Simulation summary

PtIrO4 (space group Cmmm)
functional: DFT-r2SCAN
formation energy: -0.8 eV/atom

Rb2NiI6 (space group Fm-3m)
functional: r2SCAN+rVV10
magnetic moment: 0.0 μB/atom